| Formula | System | Method | Remark | Thermochemical reaction threshold ΔE(0 K) [eV] |
|---|---|---|---|---|
| O-atom loss on electron ionization of gaseous IrO2Br (products: IrOBr⁺ + O + 2 e⁻) | - | CCSD(T)//ωB97X-D3(BJ) | not checked against measurements; some of this molecule's thresholds have a large triples correction; spin-contaminated | 14.87 |
| O⁺ fragment ion production via e⁻ + FeO(OH) → Fe(OH) + O⁺ + 2e⁻ in the gas phase | - | PBE0-D3(BJ)//ωB97X-D3(BJ) | not checked against measurements; a ground state's spin is unsure | 18.21 |
| gas-phase dissociative electron attachment e⁻ + GeH2(vinyl) → GeH(vinyl)⁻ + H | - | ωB97M-V//ωB97X-D3(BJ) | not checked against measurements | 1.32 |
| gas-phase ion-pair formation e⁻ + Rh(OMe) → Rh⁺ + OCH3⁻ + e⁻ | - | PBE0-D3(BJ)//ωB97X-D3(BJ) | not checked against measurements; an atom's spin-orbit lowering may be too small | 8.53 |
| Al⁺ + OH + 2e⁻ product channel in the electron ionization of gas-phase Al(OH) | - | ωB97M-V//ωB97X-D3(BJ) | not checked against measurements | 11.34 |
| gas-phase dissociative electron attachment e⁻ + PH2(NMe2) → PH2⁻ + NMe2 | - | CCSD(T)//ωB97X-D3(BJ) | not checked against measurements | 1.59 |
| gas-phase ion-pair formation e⁻ + AsH2(NMe2) → AsH2⁻ + NMe2⁺ + e⁻ | - | B2GP-PLYP-D3(BJ)//ωB97X-D3(BJ) | not checked against measurements; a ground state's spin is unsure; the ion is taken intact, though it has a lower isomer | 9.97 |
| the gas-phase dissociative electron attachment e⁻ + GeH2(OMe)2 → GeH2(OMe) + OCH3⁻ | - | ωB97M-V//ωB97X-D3(BJ) | not checked against measurements | 2.35 |
| gas-phase ion-pair formation e⁻ + Co(tmeda) → Co⁻ + tmeda⁺ + e⁻ | tmeda: tetramethylethylenediamine | B2GP-PLYP-D3(BJ)//ωB97X-D3(BJ) | not checked against measurements; a ground state's spin is unsure; an electronic state is unsure | 6.74 |
| gas-phase ion-pair formation e⁻ + Hguan → (CH3)2NC(NH)NCH(CH3)2⁻ + iPr⁺ + e⁻ | parent molecule: N,N'-diisopropyl-N'',N''-dimethylguanidine | B2GP-PLYP-D3(BJ)//ωB97X-D3(BJ) | not checked against measurements | 8.54 |
| the gas-phase dissociative electron attachment e⁻ + LaF → La⁻ + F | - | PBE0-D3(BJ)//ωB97X-D3(BJ) | not checked against measurements; an atom's spin-orbit lowering may be too small | 6.10 |
| gas-phase dissociative electron attachment e⁻ + HfCpBr → HfBr⁻ + Cp | - | r2SCAN-D4//ωB97X-D3(BJ) | not checked against measurements; a ground state's spin is unsure | 3.98 |
| electron-induced heterolytic cleavage MoBr5 → MoBr4⁺ + Br⁻ in the gas phase | - | ωB97M-V//ωB97X-D3(BJ) | not checked against measurements | 6.36 |
| gas-phase dissociative electron attachment e⁻ + Hf(NEt2)2 → Hf(NEt2) + NEt2⁻ | - | r2SCAN-D4//ωB97X-D3(BJ) | not checked against measurements | 2.88 |
| gas-phase dissociative ionization e⁻ + AlF3(NHMe2) → AlF2(NHMe2)⁺ + F + 2 e⁻ | - | ωB97M-V//ωB97X-D3(BJ) | not checked against measurements | 13.12 |
| gas-phase ion-pair formation e⁻ + n-C3F7OCH3 → n-C3F7⁻ + OCH3⁺ (rearranged) + e⁻ | parent molecule: heptafluoropropyl methyl ether | ωB97M-V//ωB97X-D3(BJ) | not checked against measurements | 9.39 |
| dissociation of an isolated BiH2 molecule into BiH and H⁻ upon capture of a free electron | - | ωB97M-V//ωB97X-D3(BJ) | not checked against measurements | 1.41 |
| gas-phase dissociative ionization e⁻ + TiCl2(NMe2)2 → TiCl2(NMe2) + NMe2⁺ + 2 e⁻ | - | ωB97M-V//ωB97X-D3(BJ) | not checked against measurements; a ground state's spin is unsure; the ion is taken intact, though it has a lower isomer | 11.79 |
| fragmentation of an isolated InH3(AsH3) molecule into InH3⁻ and AsH3 upon electron attachment | - | r2SCAN-D4//ωB97X-D3(BJ) | not checked against measurements | -0.33 |
| electron-induced dipolar dissociation of gaseous YO(OH) into YO⁺ and OH⁻ | - | r2SCAN-D4//ωB97X-D3(BJ) | not checked against measurements | 9.00 |
| gas-phase dissociative electron attachment e⁻ + GaHMe → GaH⁻ + CH3 | - | CCSD(T)//ωB97X-D3(BJ) | not checked against measurements | 1.31 |
| gas-phase dissociative electron attachment e⁻ + Hacnac → CH3NHC(CH)CH3⁻ + CH3CO | parent molecule: 4-methylamino-3-penten-2-one | B2GP-PLYP-D3(BJ)//ωB97X-D3(BJ) | not checked against measurements | 3.84 |
| HfF3(CO)⁻ + F dissociation channel of electron attachment to an isolated HfF4(CO) molecule | - | r2SCAN-D4//ωB97X-D3(BJ) | not checked against measurements | 4.73 |
| gas-phase ion-pair formation e⁻ + SnMe(OMe)3 → SnMe(OMe)2⁻ + OCH3⁺ (rearranged) + e⁻ | - | B2GP-PLYP-D3(BJ)//ωB97X-D3(BJ) | not checked against measurements | 8.06 |